{"compound": "OZn", "space_group": "P63mc", "system": "30° Shockley partial dislocation on the basal plane, Burgers vector 1/3⟨1-100⟩, line along ⟨11-20⟩, glide plane (0001), core structure: glide set, unreconstructed, dipole array with cores 15 Å apart", "method": "r2SCAN meta-GGA", "remark": "not checked against measurements", "smallest Zn-O bond distance at the Zn core [Å]": 1.87, "d_max(Zn–O) at the Zn core [Å]": 2.04}